First-principles data

a-Ge45Sb18Se37 was studied in r2SCAN+rVV10 (remark: a learned potential made the glass), where its harmonic heat capacity (500 K) equals 0.292 J/(g K) and its harmonic heat capacity (600 K) equals 0.294 J/(g K).
Within r2SCAN+rVV10, a-As28Ge21Te29Se22 (remark: a learned potential made the glass) is found to have a harmonic heat capacity (500 K) of 0.271 J/(g K) and a harmonic heat capacity (600 K) of 0.272 J/(g K).
amorphous 69.8ZnO-26GeO2-4.2Ga2O3 (mol%) was studied in r2SCAN+rVV10 (remark: a learned potential made the glass), where its harmonic heat capacity (100 K) equals 0.234 J/(g K), its harmonic heat capacity (150 K) equals 0.330 J/(g K), its harmonic heat capacity (200 K) equals 0.402 J/(g K), its harmonic heat capacity (250 K) equals 0.456 J/(g K), its harmonic heat capacity (300 K) equals 0.497 J/(g K) and its harmonic heat capacity (400 K) equals 0.549 J/(g K).
Within r2SCAN+rVV10, amorphous 65.5ZnO-13In2O3-21.5SnO2 (mol%) (remark: a learned potential made the glass) is found to have a harmonic heat capacity (500 K) of 0.486 J/(g K) and a harmonic heat capacity (600 K) of 0.500 J/(g K).